* MgAuGa (Pnma): r2SCAN incompressibility 88 GPa
* PtIn (P2_13): PBE incompressibility 137 GPa